First-principles data

an O vacancy near the interface of SiO$_{2}$ deposited on the polar faces of GaN (2.5 Å into the amorphous SiO2 from interface 1, the Ga face, (0001), of GaN against SiO2, at a site bonded to 2 Si) was studied in HISS (remark: one site in one model; a lower state of another sort isn't counted; the defect moves or rebonds away from this site; a charge may be bound only by the small cell; the same calculation in HSE06 missed its lab check), where its defect transition level (+2/0) above E$_{V}$ of GaN equals 2.12 eV.

HCHO adsorbed on Si(100)-(2×1) with one OH and one H per dimer, all OH on the same side of the row (coverage 0.85 per nm², reacted: its O on 1 Si, its C on 1 Si, inserted into a surface bond, and in the surface 1 Si-Si bond opened) was studied in RPBE-D3//r²SCAN+rVV10 (remark: not checked against measurements; other products may be lower), where its reactive adsorption energy relative to the gas-phase molecule (negative = exothermic) equals -1.58 eV.

Within PBE0-D3(BJ), the gas-phase reaction MnI3 → MnI2 + I is found to have a bond-breaking enthalpy at 298 K of 91.1 kJ mol⁻¹ and an entropy change of the reaction at 298 K and 1 bar of 102 J/(mol K).

Within PBEsol ΔSCF on r²SCAN+rVV10 geometries, a surface Hf atom (bonded to 6 O, and to O of the adsorbate; 3.3 Å below the adsorbate-free surface's top heavy atom) beside intact adsorbed Si(OEt)4 on a-HfO$_{2}$ functionalized with OH at 6.7 groups/nm² (coverage 0.84 per nm²) (remark: its lab check passed, but had no case like this; one small patch, and a learned potential made the glass; its calibration, in a metal, may not carry over; a bond of the surface opens; less sure for a transition metal in a compound) is found to have a Hf 4f7/2 core ionization energy (relative to the vacuum level of the surface with no adsorbate, calibrated using one experimental peak) of 20.62 eV.

Within DFT (LDA), rutile TiO2 with 1 Ce for Ti in 8 formula units (stress-free, space group P1, the ideal rutile cell's axes a ≤ b, single domain at 0 K and fixed strain) (remark: the same calculation in r2SCAN+rVV10 missed its lab check; a very soft mode makes the permittivity uncertain along one axis; functionals disagree on how polar it is; the cell is polar, so this may be a frozen ferroelectric's response; undoped rutile TiO2 comes out much too soft) is found to have a lowest eigenvalue of ε(0) of 88.1, a median eigenvalue of the static permittivity tensor ε$_{s}$ of 119 and a maximum static dielectric eigenvalue ε$_{max}$ of 450.

Interstitial H in InAl7N8 [Cm] (an ordered alloy, with the pure elements as reservoirs) was studied in DFT-HSE06 (remark: a lower state may be missing; not checked against measurements), where its ΔH$_{f}$ (E$_{F}$ = E$_{VBM}$ + E$_{g}$/2) equals 0.63 eV, its favoured charge state with the Fermi energy at the middle of the band gap equals 1 e, its formation energy (charge +1, Fermi level at VBM) equals -1.65 eV and its formation energy (charge -1, Fermi level at VBM) equals 4.75 eV.

Within LDA on rescaled PBEsol geometries, the alternating A- and B-type close-packed steps on the (0001) surface of hexagonal elemental ruthenium [#194] (unreconstructed, one layer high) (remark: not checked against measurements; not converged with the slab's thickness or the k-mesh; not resolved from the numerical error) is found to have an A in the step energy per length β(w) = β$_{0}$ + A/w² (w = terrace width) of 196 meV Å.

an intermediate of the gas-phase ligand exchange Mo(N(CH3)2)4 + SiH2Cl2 → Mo(N(CH3)2)3Cl + SiH2ClN(CH3)2 (singlet, with both the old and the new bonds, off the path) was studied in ωB97X-D3(BJ), where its S$_{rel}$ (298 K, 1 bar, separated reactants as zero) equals -190.4 J/(mol K) and its Hirshfeld partial charge summed over the first reactant's atoms equals 0.25 e.